{"formula": "polar orthorhombic (Pca21) HfO2 with Mg on 6.25% of the cation sites and compensating vacancies on 3.12% of the O sites", "case": "film orientation (001), biaxial strain 0%, alloy model: one Hf30Mg2O62 SQS, domain state: single, tensor axes: 1 = long axis, 3 = P direction from the fluorite reference", "xc": "r2SCAN", "remark": "not checked against measurements", "elastic constant C11 [GPa]": 358, "elastic constant C22 [GPa]": 390, "elastic constant C33 [GPa]": 403, "elastic constant C23 [GPa]": 130, "elastic constant C13 [GPa]": 106, "elastic constant C12 [GPa]": 138}
{"formula": "GaN (wurtzite), Y content 4.17% of cation sites", "case": "fully relaxed, single Ga46Y2N48 SQS, single domain", "xc": "r2SCAN+rVV10", "remark": "not checked against measurements", "elastic constant C11 [GPa]": 342, "elastic constant C12 [GPa]": 135, "elastic constant C13 [GPa]": 105, "elastic constant C33 [GPa]": 368, "elastic constant C44 [GPa]": 90}
{"formula": "wz-AlN:Zn,Zr with 8.33% Zn and 8.33% Zr as percentages of all cation sites", "case": "(0001)-oriented film at +1% biaxial strain, single Al40Zn4Zr4N48 special quasirandom structure, monodomain", "xc": "LDA", "remark": "not checked against measurements", "elastic constant C11 [GPa]": 338, "elastic constant C12 [GPa]": 136, "elastic constant C13 [GPa]": 120, "elastic constant C33 [GPa]": 282, "elastic constant C44 [GPa]": 104}
{"formula": "wurtzite Al0.67Sc0.33N doped with Ca on 12.5% of cation sites and charge-compensated by vacancies on 4.17% of the N sites", "case": "fully relaxed, single Al26Sc16Ca6N46 SQS, single domain", "xc": "r2SCAN", "remark": "not checked against measurements; linear only in small strains", "elastic constant C11 [GPa]": 235, "elastic constant C12 [GPa]": 129, "elastic constant C13 [GPa]": 113, "elastic constant C33 [GPa]": 151, "elastic constant C44 [GPa]": 88}
{"formula": "polar orthorhombic (Pca21) ZrO2 with Y on 6.25% of the cation sites, Ti on 3.12% of the cation sites and compensating vacancies on 1.56% of the O sites", "case": "stress-free, one quasi-random Zr29Y2TiO63 cell, single domain, axis 1 the long one and 3 along the polarization as counted from fluorite", "xc": "LDA", "remark": "not checked against measurements", "elastic constant C11 [GPa]": 379, "elastic constant C22 [GPa]": 383, "elastic constant C33 [GPa]": 378, "elastic constant C23 [GPa]": 136, "elastic constant C13 [GPa]": 131, "elastic constant C12 [GPa]": 161}
{"formula": "polar orthorhombic (Pca21) Hf0.5Zr0.5O2", "case": "(001) film at -3% biaxial strain, one quasi-random Hf16Zr16O64 cell, single domain, axis 1 the long one and 3 along the polarization as counted from fluorite", "xc": "r2SCAN+rVV10", "remark": "not checked against measurements", "elastic constant C11 [GPa]": 495, "elastic constant C22 [GPa]": 409, "elastic constant C33 [GPa]": 437, "elastic constant C23 [GPa]": 165, "elastic constant C13 [GPa]": 155, "elastic constant C12 [GPa]": 228}
{"formula": "wurtzite AlN with Zn on 16.7% of the cation sites and Ti on 16.7% of the cation sites", "case": "(0001) film at +2% biaxial strain, one quasi-random Al32Zn8Ti8N48 cell, single domain", "xc": "r2SCAN+rVV10", "remark": "not checked against measurements", "elastic constant C11 [GPa]": 315, "elastic constant C12 [GPa]": 123, "elastic constant C13 [GPa]": 117, "elastic constant C33 [GPa]": 239, "elastic constant C44 [GPa]": 105}
{"formula": "polar orthorhombic (Pca21) ZrO2 with Pb on 3.12% of the cation sites and compensating vacancies on 1.56% of the O sites", "case": "stress-free, one quasi-random Zr31PbO63 cell, single domain, axis 1 the long one and 3 along the polarization as counted from fluorite", "xc": "LDA", "remark": "not checked against measurements", "elastic constant C11 [GPa]": 382, "elastic constant C22 [GPa]": 360, "elastic constant C33 [GPa]": 352, "elastic constant C23 [GPa]": 121, "elastic constant C13 [GPa]": 119, "elastic constant C12 [GPa]": 152}
{"formula": "Sr,Ta-codoped polar orthorhombic ZrO2 (Pca2₁) with 3.12% Sr and 6.25% Ta on the cation sites", "case": "zero external stress, one Zr29Ta2SrO64 SQS supercell, one domain, index 1 for the long axis and 3 for the polar axis, pointing along P relative to fluorite", "xc": "HSE06", "remark": "not checked against measurements", "elastic constant C11 [GPa]": 327, "elastic constant C22 [GPa]": 388, "elastic constant C33 [GPa]": 379, "elastic constant C23 [GPa]": 127, "elastic constant C13 [GPa]": 94, "elastic constant C12 [GPa]": 127}
{"formula": "wz-GaN:Ca,Hf with 16.7% Ca and 16.7% Hf as percentages of all cation sites", "case": "fully relaxed, single Ga32Ca8Hf8N48 SQS, single domain", "xc": "LDA", "remark": "not checked against measurements", "elastic constant C11 [GPa]": 250, "elastic constant C12 [GPa]": 130, "elastic constant C13 [GPa]": 118, "elastic constant C33 [GPa]": 221, "elastic constant C44 [GPa]": 65}
{"formula": "GaN (wurtzite), La content 8.33% of cation sites", "case": "(0001)-oriented film at +3% biaxial strain, single Ga44La4N48 special quasirandom structure, monodomain", "xc": "LDA", "remark": "not checked against measurements", "elastic constant C11 [GPa]": 264, "elastic constant C12 [GPa]": 94, "elastic constant C13 [GPa]": 93, "elastic constant C33 [GPa]": 299, "elastic constant C44 [GPa]": 85}
{"formula": "Pca2₁ Hf0.5Zr0.5O2 with 6.25% Si on the cation sites", "case": "film orientation (001), biaxial strain -3%, alloy model: one Hf15Zr15Si2O64 SQS, domain state: single, tensor axes: 1 = long axis, 3 = P direction from the fluorite reference", "xc": "PBEsol", "remark": "not checked against measurements", "elastic constant C11 [GPa]": 438, "elastic constant C22 [GPa]": 364, "elastic constant C33 [GPa]": 357, "elastic constant C23 [GPa]": 155, "elastic constant C13 [GPa]": 136, "elastic constant C12 [GPa]": 201}
{"formula": "Al,Nb-codoped polar orthorhombic HfO2 (Pca2₁) with 6.25% Al and 6.25% Nb on the cation sites", "case": "zero external stress, one Hf28Al2Nb2O64 SQS supercell, one domain, index 1 for the long axis and 3 for the polar axis, pointing along P relative to fluorite", "xc": "r2SCAN", "remark": "not checked against measurements", "elastic constant C11 [GPa]": 302, "elastic constant C22 [GPa]": 398, "elastic constant C33 [GPa]": 400, "elastic constant C23 [GPa]": 129, "elastic constant C13 [GPa]": 81, "elastic constant C12 [GPa]": 113}
{"formula": "wz-AlN:Zn,Hf with 4.17% Zn and 4.17% Hf as percentages of all cation sites", "case": "fully relaxed, single Al44Zn2Hf2N48 SQS, single domain", "xc": "HSE06", "remark": "not checked against measurements", "elastic constant C11 [GPa]": 383, "elastic constant C12 [GPa]": 142, "elastic constant C13 [GPa]": 115, "elastic constant C33 [GPa]": 348, "elastic constant C44 [GPa]": 115}
{"formula": "wz-GaN:Mg,Si with 25% Mg and 25% Si as percentages of all cation sites", "case": "fully relaxed, single Ga24Mg12Si12N48 SQS, single domain", "xc": "LDA", "remark": "not checked against measurements", "elastic constant C11 [GPa]": 332, "elastic constant C12 [GPa]": 131, "elastic constant C13 [GPa]": 103, "elastic constant C33 [GPa]": 347, "elastic constant C44 [GPa]": 93}
{"formula": "polar orthorhombic (space group No. 29) Hf0.5Zr0.5O2 co-substituted with Ga (6.25% of cation sites) and Sc (6.25% of cation sites) plus compensating O-site vacancies (3.12% of O sites)", "case": "zero external stress, one Hf14Zr14Ga2Sc2O62 SQS supercell, one domain, index 1 for the long axis and 3 for the polar axis, pointing along P relative to fluorite", "xc": "LDA", "remark": "not checked against measurements; a more distorted form of the stress-free polar phase is lower", "elastic constant C11 [GPa]": 316, "elastic constant C22 [GPa]": 362, "elastic constant C33 [GPa]": 361, "elastic constant C23 [GPa]": 121, "elastic constant C13 [GPa]": 95, "elastic constant C12 [GPa]": 118}
{"formula": "wurtzite AlN with B on 16.7% of the cation sites and Lu on 16.7% of the cation sites", "case": "stress-free, one quasi-random Al32B8Lu8N48 cell, single domain", "xc": "r2SCAN", "remark": "not checked against measurements", "elastic constant C11 [GPa]": 303, "elastic constant C12 [GPa]": 132, "elastic constant C13 [GPa]": 116, "elastic constant C33 [GPa]": 273, "elastic constant C44 [GPa]": 102}
{"formula": "Al0.75Sc0.25N (wurtzite, compensated vacancies, cation sites 4.17% vacant, N sites 4.17% vacant)", "case": "fully relaxed, single Al34Sc12N46 SQS, single domain", "xc": "HSE06", "elastic constant C11 [GPa]": 291, "elastic constant C12 [GPa]": 141, "elastic constant C13 [GPa]": 110, "elastic constant C33 [GPa]": 170, "elastic constant C44 [GPa]": 99}
{"formula": "polar orthorhombic (Pca21) Hf0.5Zr0.5O2 with Mg on 3.12% of the cation sites and W on 3.12% of the cation sites", "case": "stress-free, one quasi-random Hf15Zr15MgWO64 cell, single domain, axis 1 the long one and 3 along the polarization as counted from fluorite", "xc": "r2SCAN+rVV10", "remark": "not checked against measurements", "elastic constant C11 [GPa]": 362, "elastic constant C22 [GPa]": 390, "elastic constant C33 [GPa]": 380, "elastic constant C23 [GPa]": 125, "elastic constant C13 [GPa]": 103, "elastic constant C12 [GPa]": 139}
{"formula": "wurtzite GaN with Zn on 16.7% of the cation sites and Hf on 16.7% of the cation sites", "case": "stress-free, one quasi-random Ga32Zn8Hf8N48 cell, single domain", "xc": "LDA", "remark": "not checked against measurements", "elastic constant C11 [GPa]": 301, "elastic constant C12 [GPa]": 141, "elastic constant C13 [GPa]": 121, "elastic constant C33 [GPa]": 274, "elastic constant C44 [GPa]": 76}
{"formula": "AlN (wurtzite), Sb content 8.33% of cation sites", "case": "fully relaxed, single Al44Sb4N48 SQS, single domain", "xc": "LDA", "remark": "not checked against measurements", "elastic constant C11 [GPa]": 344, "elastic constant C12 [GPa]": 140, "elastic constant C13 [GPa]": 105, "elastic constant C33 [GPa]": 341, "elastic constant C44 [GPa]": 89}
{"formula": "GaN (wurtzite), Sc content 50% of cation sites", "case": "(0001)-oriented film at -3% biaxial strain, single Ga24Sc24N48 special quasirandom structure, monodomain", "xc": "LDA", "remark": "not checked against measurements", "elastic constant C11 [GPa]": 281, "elastic constant C12 [GPa]": 165, "elastic constant C13 [GPa]": 144, "elastic constant C33 [GPa]": 224, "elastic constant C44 [GPa]": 61}
{"formula": "silicon-doped wurtzite Al0.75Sc0.25N (6.25% of the cation sites) with 2.08% compensating cation vacancies", "case": "(0001)-oriented film at +2% biaxial strain, single Al32Sc12Si3N48 special quasirandom structure, monodomain", "xc": "LDA", "remark": "not checked against measurements", "elastic constant C11 [GPa]": 299, "elastic constant C12 [GPa]": 133, "elastic constant C13 [GPa]": 122, "elastic constant C33 [GPa]": 165, "elastic constant C44 [GPa]": 111}
{"formula": "Al0.67Sc0.33N (wurtzite), Y content 8.33% of cation sites", "case": "(0001)-oriented film at +1% biaxial strain, single Al28Sc16Y4N48 special quasirandom structure, monodomain", "xc": "PBEsol", "remark": "not checked against measurements", "elastic constant C11 [GPa]": 261, "elastic constant C12 [GPa]": 145, "elastic constant C13 [GPa]": 130, "elastic constant C33 [GPa]": 151, "elastic constant C44 [GPa]": 100}